TiZrHf6N2 in P4/mmm / AM05 / density of states N(E) averaged over approximately EF ± 0.2 eV: 0.870 states/eV per atom
W2La2C3 in C2/m / DFT (r2SCAN) / density of states N(E) averaged over approximately EF ± 0.2 eV: 0.320 states/eV per atom